When an O atom (bonded to 1 In, 1 Ga and 2 Zn; 2.82 Å from the defect) at an O vacancy (charge +2; the missing O was bonded to 1 In, 1 Ga and 2 Zn; nearest metals Ga at 2.3 Å, Zn at 2.3 Å, Zn at 2.5 Å, In at 2.6 Å and Zn at 3.1 Å) in amorphous In-Ga-Zn-O (In:Ga:Zn = 3:2:1) is calculated with LAK on r2SCAN geometries (remark: such values missed their lab check; a learned potential made the glass), the NQCC C_Q for ¹⁷O is -2.64 MHz.

When an O atom (of a hydroxyl; neighbours Ga at 2.00 Å (which has 5 O), Zn at 2.10 Å (4 O), Zn at 2.15 Å (3 O); H at 0.987 Å; 0.99 Å from the defect) at interstitial H (charge -1; as a hydroxyl; nearest metals Zn at 2.6 Å, Zn at 2.6 Å, Zn at 2.6 Å, Ga at 2.6 Å and Zn at 2.8 Å) in amorphous In-Ga-Zn oxide (In:Ga:Zn = 1:3:6) is calculated with r2SCAN ΔSCF (remark: a learned potential made the glass; it may ionize in a larger cell; metals trap two of the electrons, and in HSE06 such forms are almost never as stable as charge +1; includes a lasting rearrangement of the glass; without the cell's charged background, about 0.2 eV higher per unit of positive charge), the O 1s core-level shift (CLS) from the mean O binding energy in the pristine film is 0.81 eV.

When a Ga atom (bonded to 4 O; 3.87 Å from the defect) at interstitial H (charge -1; as a hydroxyl; nearest metals Ga at 2.3 Å, Ga at 2.4 Å, Ga at 2.6 Å, Ga at 3.0 Å and In at 3.3 Å) in indium gallium oxide (amorphous, 1 In per 2 Ga) is calculated with r²SCAN (remark: such values missed their lab check; a learned potential made the glass; metals trap two of the electrons, and in HSE06 such forms are almost never as stable as charge +1), the ⁷¹Ga quadrupole coupling C_Q (eQV_zz/h) is 9.2 MHz and the electric-field-gradient (EFG) asymmetry η is 0.41.

When a C atom (in C2H4; bonded to 2 H and C, and to 2 Ta of the surface; one of 2 alike) of the adsorbed product of the step Et* → CH2=CH2* + H* (earlier: Et is adsorbed alone) on Ta(110) (clean surface) (adsorption density 0.81 nm⁻²) is calculated with RPBE ΔSCF on r2SCAN+rVV10 geometries (remark: the product may have lower forms), the C 1s binding energy (referenced to the Fermi level, calibrated to one measured line) is 284.15 eV.

We ran HSE06 ΔSCF on r2SCAN+rVV10 geometries on an O atom (in C7H12HfNO; bonded to H and Hf, and to La of the surface; accepting an H bond from O) of the adsorbed product of the step O-Hf(C5H5)(NMe2)2* + H2O → O-Hf(C5H5)(NMe2)(OH)* + HNMe2 (earlier: HfCp(NMe2)3 binds at O-H and loses NMe2 as HNMe2) on hydroxylated hexagonal La2O3(0001), with 10.0 OH per nm² (coverage 0.83 per nm²) (remark: not checked against measurements; one of several forms of this termination; the surface is metastable, as it has a lower form; the product may have lower forms; a little less sure, as it converged slowly) and found that its ΔBE(O 1s) vs. gas-phase H<sub>2</sub>O (reference O bonded to 2 H) is -4.91 eV.

We ran r2SCAN+rVV10 on Li/Ti co-substituted GaN in the layered hexagonal phase, kept flat, with cation-site fractions of 4.17% and 8.33%, respectively (fully relaxed Ga<sub>42</sub>Ti<sub>4</sub>Li<sub>2</sub>N<sub>48</sub> supercell, one special quasi-random structure) and found that its V per cation is 22.12 Å3 and its c/a lattice parameter ratio is 1.394.

When a defect pair of a N substitutional on O and a Si substitutional on Zr in monoclinic ZrO<sub>2</sub> (global-minimum configuration found for each charge state) is calculated with HSE06 (remark: the supercell may bias an open shell's anisotropy; a charge isn't stable at this strain; not checked against measurements), the change in defect formation energy at -1.5% volumetric strain under hydrostatic deformation, charge state +2, Fermi level at the VBM is 35 meV, the E<sub>form</sub>(ε<sub>biax</sub> = +2%) − E<sub>form</sub>(ε<sub>biax</sub> = 0), (001) plane, q = +2, E<sub>F</sub> = E<sub>V</sub> is -21 meV and the ΔE<sub>f</sub> (q = +2, E<sub>F</sub> = E<sub>VBM</sub>) at +1% strain under uniaxial stress along [100] is 51 meV.

We ran ωB97M-V//r2SCAN+rVV10 on ZnEt2 adsorbed on bare amorphous Al2O3 (coverage 0.90 per nm², reacted: split into ZnC2H5 (on O) and C2H5 (on Al), 1 Zn-C bond opened) (remark: not checked against measurements; one small patch, and a learned potential made the glass; other products may be lower) and found that its reactive adsorption energy from the gas (negative if exothermic) is -1.95 eV.

When a Ga atom (bonded to 4 O; 2.79 Å from the defect) at an O vacancy with one H 2.6 Å away (charge -1; as H on metal; the missing O was bonded to 4 Ga; the metals nearest to the vacant site are Ga at 1.5 Å, Ga at 1.8 Å, Ga at 2.3 Å, Ga at 2.3 Å and Ga at 3.3 Å) in glassy Ga<sub>2</sub>O<sub>3</sub> is calculated with HSE06 on r2SCAN geometries (remark: such values missed their lab check; a learned potential made the glass; metals trap two of the electrons), the ⁷¹Ga quadrupole coupling C_Q (eQV_zz/h) is -25.3 MHz.

When the etch step (*O)SiF3 + HF(g) + HF(g) → *OH + HF(g) + SiF4(g) (HF breaking the last Si-O back bond, with a second HF as the proton's relay; once the site has reacted with 2 HF; the site also has a dative bond to *NH2) on a-Si<sub>2</sub>N<sub>2</sub>O with coverages of 1.7 nm⁻² for NH<sub>2</sub>, 3.4 nm⁻² for OH and 3.4 nm⁻² for NH (the Si whose 1.77 Å bond is severed, initially bonded to F (1.64, 1.64, 1.67 Å), N (1.75 Å) and O (1.77 Å), simulation cell of 1.18 nm²) is calculated with RPBE//r2SCAN+rVV10 (remark: r2SCAN+rVV10 missed its lab check on barriers; a higher saddle may lie on the way; its edge-sharing tetrahedra may be unusually reactive; one patch of a glass that a learned potential made; one site of one small amorphous model; the reference surface relaxed to a lower form; the relay never takes the proton; the surface is metastable, as it has a lower form), the TS energy relative to isolated reactants is 1.20 eV.

When a W substitutional on In in zinc indium gallium oxide (ZnInGaO<sub>4</sub>) (space group R3m, #160) (ordered model, q = +2, S = 1/2) is calculated with PBEsol (remark: its small supercell probably lowers the symmetry), the nearest-neighbor W–O distance is 1.93 Å, the distance between W and its 2nd closest neighboring O atom is 1.97 Å, the W–O distance (3rd to 4th nearest O atoms) is 2.00 Å, the interatomic distance r(W–O) to the 5th closest O atom is 2.02 Å and the interatomic distance r(W–O) to the 6th closest O atom is 2.03 Å.

When one impact of a neutral 15 eV Ar atom on Cl-dosed clean Cu(111), 9.1 Cl atoms/nm² (θ = 0°, impact point 0.1 Å from the uppermost Cu atom, impact parameters 1.83 Å and 1.97 Å to two Cl atoms at +1.6 Å and +1.6 Å relative to the top, T<sub>s</sub> = 0 K) is calculated with r2SCAN molecular dynamics (remark: one trajectory, not a mean), the maximum recoil energy of any Cu target atom is 1.62 eV and the maximum recoil energy of any Cl target atom is 2.79 eV.